According to r2SCAN, orthorhombic La2Ga3 in Cmcm, No. 63 has a Fermi-level DOS projected onto La 5d orbitals (per eV per La atom) of 0.71, a Fermi-level DOS projected onto La 4f orbitals (per eV per La atom) of 0.049, a Fermi-level DOS projected onto Ga 4s orbitals (per eV per Ga atom) of 0.013 and a Fermi-level DOS projected onto Ga 4p orbitals (per eV per Ga atom) of 0.23.
At the r2SCAN level, tetragonal Nb2Rh2In in P4/mbm, No. 127 shows a Fermi-level DOS projected onto Nb 4d orbitals (per eV per Nb atom) of 0.76, a Fermi-level DOS projected onto Rh 4d orbitals (per eV per Rh atom) of 0.36, a Fermi-level DOS projected onto In 5s orbitals (per eV per In atom) of 0.047 and a Fermi-level DOS projected onto In 5p orbitals (per eV per In atom) of 0.22.
At the r2SCAN level, orthorhombic La3Y3Si4 in Amm2, No. 38 shows a Fermi-level DOS projected onto La 5d orbitals (per eV per La atom) of 1.00, a Fermi-level DOS projected onto La 4f orbitals (per eV per La atom) of 0.082, a Fermi-level DOS projected onto Y 4d orbitals (per eV per Y atom) of 0.77 and a Fermi-level DOS projected onto Si 3p orbitals (per eV per Si atom) of 0.20.
According to r2SCAN, hexagonal UCu5Sn in P63/mmc, No. 194 has a Fermi-level DOS projected onto U 6d orbitals (per eV per U atom) of 0.50, a Fermi-level DOS projected onto U 5f orbitals (per eV per U atom) of 1.53, a Fermi-level DOS projected onto Cu 3d orbitals (per eV per Cu atom) of 0.080, a Fermi-level DOS projected onto Sn 5s orbitals (per eV per Sn atom) of 0.023 and a Fermi-level DOS projected onto Sn 5p orbitals (per eV per Sn atom) of 0.33.
According to r2SCAN, tetragonal Ni9Cu2Zn in P4/mmm, No. 123 has a Fermi-level DOS projected onto Ni 3d orbitals (per eV per Ni atom) of 0.82, a Fermi-level DOS projected onto Cu 3d orbitals (per eV per Cu atom) of 0.26 and a Fermi-level DOS projected onto Zn 3d orbitals (per eV per Zn atom) of 0.020.
According to r2SCAN, monoclinic Ca3Ga2Al4 in C2/m, No. 12 has a Fermi-level DOS projected onto Ca 3d orbitals (per eV per Ca atom) of 0.30, a Fermi-level DOS projected onto Ga 4s orbitals (per eV per Ga atom) of 0.028, a Fermi-level DOS projected onto Ga 4p orbitals (per eV per Ga atom) of 0.22 and a Fermi-level DOS projected onto Al 3p orbitals (per eV per Al atom) of 0.25.
According to r2SCAN, Cu3AsS4 in P-43m has a Fermi-level DOS projected onto Cu 3d orbitals (per eV per Cu atom) of 0.25, a Fermi-level DOS projected onto As 4s orbitals (per eV per As atom) of 0.076, a Fermi-level DOS projected onto As 4p orbitals (per eV per As atom) of 0.035 and a Fermi-level DOS projected onto S 3p orbitals (per eV per S atom) of 0.25.
At the r2SCAN level, hexagonal Ti4AuSnN2 in P-6m2, No. 187 shows a Fermi-level DOS projected onto Ti 3d orbitals (per eV per Ti atom) of 0.81, a Fermi-level DOS projected onto Au 5d orbitals (per eV per Au atom) of 0.15, a Fermi-level DOS projected onto Sn 5s orbitals (per eV per Sn atom) of 0.025, a Fermi-level DOS projected onto Sn 5p orbitals (per eV per Sn atom) of 0.10 and a Fermi-level DOS projected onto N 2p orbitals (per eV per N atom) of 0.049.
According to r2SCAN, orthorhombic Zr2TiIr3 in Immm, No. 71 has a Fermi-level DOS projected onto Zr 4d orbitals (per eV per Zr atom) of 0.31, a Fermi-level DOS projected onto Ti 3d orbitals (per eV per Ti atom) of 0.33 and a Fermi-level DOS projected onto Ir 5d orbitals (per eV per Ir atom) of 0.14.
At the r2SCAN level, monoclinic MgIn2 in C2/m, No. 12 shows a Fermi-level DOS projected onto In 5s orbitals (per eV per In atom) of 0.14 and a Fermi-level DOS projected onto In 5p orbitals (per eV per In atom) of 0.38.
According to r2SCAN, La2Pt7Al12 in P-6 has a Fermi-level DOS projected onto La 5d orbitals (per eV per La atom) of 0.47, a Fermi-level DOS projected onto La 4f orbitals (per eV per La atom) of 0.050, a Fermi-level DOS projected onto Pt 5d orbitals (per eV per Pt atom) of 0.13 and a Fermi-level DOS projected onto Al 3p orbitals (per eV per Al atom) of 0.19.
According to r2SCAN+rVV10, InTa3Se6 in P63/mcm has a Fermi-level DOS projected onto In 5s orbitals (per eV per In atom) of 0.14, a Fermi-level DOS projected onto In 5p orbitals (per eV per In atom) of 0.089, a Fermi-level DOS projected onto Ta 5d orbitals (per eV per Ta atom) of 1.18 and a Fermi-level DOS projected onto Se 4p orbitals (per eV per Se atom) of 0.15.
According to r2SCAN, cubic YMg2Al in F-43m, No. 216 has a Fermi-level DOS projected onto Y 4d orbitals (per eV per Y atom) of 0.51 and a Fermi-level DOS projected onto Al 3p orbitals (per eV per Al atom) of 0.13.
At the r2SCAN level, tetragonal V2Pd9Au in P4/mmm, No. 123 shows a Fermi-level DOS projected onto V 3d orbitals (per eV per V atom) of 1.65, a Fermi-level DOS projected onto Pd 4d orbitals (per eV per Pd atom) of 0.69 and a Fermi-level DOS projected onto Au 5d orbitals (per eV per Au atom) of 0.27.
According to r2SCAN, orthorhombic Ti5MoIr6 in Immm, No. 71 has a Fermi-level DOS projected onto Ti 3d orbitals (per eV per Ti atom) of 0.45, a Fermi-level DOS projected onto Mo 4d orbitals (per eV per Mo atom) of 0.61 and a Fermi-level DOS projected onto Ir 5d orbitals (per eV per Ir atom) of 0.18.
At the r2SCAN level, tetragonal Sr2ZnGa4Al3 in P-4m2, No. 115 shows a Fermi-level DOS projected onto Sr 4d orbitals (per eV per Sr atom) of 0.18, a Fermi-level DOS projected onto Zn 3d orbitals (per eV per Zn atom) of 0.010, a Fermi-level DOS projected onto Ga 4s orbitals (per eV per Ga atom) of 0.039, a Fermi-level DOS projected onto Ga 4p orbitals (per eV per Ga atom) of 0.24 and a Fermi-level DOS projected onto Al 3p orbitals (per eV per Al atom) of 0.12.